Calculated properties

orthorhombic FePdNi (space group Imm2)
functional: EAM (force field)
bulk modulus: 156 GPa

rhombohedral GdKSe2 (space group R-3m)
functional: DFT-PBEsol
bulk modulus: 38 GPa